DFT results

HSE06 run on TiIr [Cmmm] (remark: doubtful: it includes the strain energy of another functional's geometry) finished: E_form = -1.06 eV per atom
optB88-vdW run on In4AlAs3Sb2 [R3m] (remark: doubtful: it includes the strain energy of another functional's geometry) finished: E_form = -0.18 eV per atom
LDA run on Sc2BiSb5S12 [P1] finished: E_form = -0.72 eV per atom
r²SCAN+rVV10+SOC run on PtRhIn2 [P4/mmm] finished: E_form = -0.49 eV per atom
GGA-PBEsol run on Ti3V2WRh3Ga3 [Imm2] finished: E_form = -0.42 eV per atom
BEEF-vdW run on Nb4InSiC2 [P-6m2] finished: E_form = -0.51 eV per atom
GGA-PBEsol run on Ni2PdSi2 [P4/mbm] finished: E_form = -0.61 eV per atom
PET-MAD-S 1.6 (machine-learned potential) run on TiMoN2 [Pnnm] finished: E_form = -1.16 eV per atom
GGA-PBEsol run on ordered In2.5Ga0.5S4 [I-4] finished: E_form = -0.53 eV per atom
HSE06 run on CuInW2O8 [C2/c] finished: E_form = -1.81 eV per atom
LDA run on CaCd2ZnSe4 [R3m] finished: E_form = -0.82 eV per atom
PET-OMat-S (machine-learned potential) run on V4AuC2P [P-6m2] finished: E_form = -0.57 eV per atom
r²SCAN run on Pb3ZnSTe3 [R3m] finished: E_form = -0.40 eV per atom
r²SCAN+rVV10 run on BaIr2Sn2 [I4/mmm] finished: E_form = -0.47 eV per atom
HSE06 run on La5Al [Cmmm] (remark: doubtful: it includes the strain energy of another functional's geometry) finished: E_form = -0.10 eV per atom
HSE06 run on Sr3CaF8 [I4/mmm] finished: E_form = -4.07 eV per atom
MACE-MPA-0 (machine-learned potential) run on Nb4Ta3Mo2 [P-3m1] finished: E_form = -0.04 eV per atom
r²SCAN+rVV10 run on BeCu2GeSe4 [I-42m] finished: E_form = -0.42 eV per atom
vdW-DF2 run on CaPdF5 [C2/c] finished: E_form = -2.68 eV per atom
LDA run on Y2NiIn [P4/mmm] finished: E_form = -0.49 eV per atom
optB88-vdW run on Nb3B2 [P4/mbm] (remark: doubtful: it includes the strain energy of another functional's geometry) finished: E_form = -0.65 eV per atom
optB88-vdW run on Cd3Hg3Se2Te4 [C222] (remark: doubtful: it includes the strain energy of another functional's geometry) finished: E_form = -0.26 eV per atom
rVV10 run on Zr4InSnN2 [P-6m2] finished: E_form = -1.11 eV per atom
r²SCAN run on Pt3Te2Se4 [Cm] (remark: doubtful: it includes the strain energy of another functional's geometry) finished: E_form = -0.42 eV per atom